Simulation summary

3C-silicon carbide, As atom occupying a Si lattice site, charge state +1 by HSE06 (partly with r²SCAN force constants) + T-matrix (remark: not checked against measurements; the defect's scattering is probably a little low; a weak resonance can come from the cell's size) → phonon frequency at the scattering resonance 6.4 THz
diamond (carbon), Al interstitial defect, q = +2, spin S = 1/2 by r²SCAN + T-matrix (remark: not checked against measurements; leaves out scattering by the defect's spin or reorientation) → phonon frequency at the scattering resonance 9.3 THz
β-silicon nitride, Ca atom occupying a Si lattice site, charge state -2 by HSE06 (partly with r²SCAN force constants) + T-matrix (remark: not checked against measurements; the defect's scattering is probably a little low; a weak resonance can come from the cell's size; this method makes the pure crystal's conductivity far too high) → phonon frequency at the scattering resonance 2.8 THz
w-aluminum nitride, Cd atom occupying an Al lattice site, charge state -1 by r²SCAN + T-matrix (remark: not checked against measurements; the defect's scattering is probably a little low; a weak resonance can come from the cell's size) → phonon frequency at the scattering resonance 3.4 THz